Simulation summary

harmonic transition-state theory on rev-vdW-DF2 gives the loss of one O atom from adsorbed RuOF4 to the Ru(0001) surface, leaving RuF4* and O*, at a boron precoverage of 23.6 atoms per nm² (in-plane cell area 1.02 nm²) (remark: this method missed its lab check on clean surfaces' barriers; the layer has a lower arrangement that the search missed; the surface itself rearranges; the layer rearranges into a higher form than its reference, and a lower one may exist; the search may have missed a lower arrangement of the layer; may be too fast, as any rise to the separated fragments isn't counted; further bonds break past the saddle) a log10 γ at 300 °C, γ = reaction probability per gas-surface collision of 0.0.
harmonic transition-state theory on optB88-vdW//rev-vdW-DF2 gives the elementary step CH3CH2I(ads) → CH2CH2I(ads) + H(ads) on Mo(110) at a toluene precoverage of 1.1 nm⁻² (in-plane cell area 1.75 nm²) (remark: the same calculation in rev-vdW-DF2 missed its lab check on clean surfaces' barriers; the path may rise further; any barrier to entering the layer is left out; only an estimate, as no saddle converged; further bonds break past the saddle) a base-10 logarithm of the reaction probability per incident gas molecule at 300 °C, if not blocked by the layer of 0.0.
harmonic transition-state theory on r²SCAN+rVV10//rev-vdW-DF2 predicts that the reaction Rh(cod)(Cp)* → Rh(Cp)* + cod* on Rh(111) precovered with 10.2 H per nm² (1.57 nm² cell, cod: 1,5-cyclooctadiene) (remark: the same calculation in rev-vdW-DF2 missed its lab check on clean surfaces' barriers; any barrier to entering the layer is left out; DFT didn't follow the whole path; the slab's lower magnetic state isn't used; may be too fast, as any rise to the separated fragments isn't counted) has a base-10 logarithm of the reaction probability per incident gas molecule at 300 °C, if not blocked by the layer of -2.9.
harmonic transition-state theory on rev-vdW-DF2 gives the surface reaction CH3CH2OH(ads) → CH3CH2O(ads) + H(ads) on Ir(111) precovered with 1.9 ethylcyclopentadienyl groups per nm² (in-plane cell area 1.61 nm²) (remark: this method missed its lab check on clean surfaces' barriers; any barrier to entering the layer is left out) a base-10 logarithm of the reaction probability per incident gas molecule at 300 °C, if not blocked by the layer of -3.3.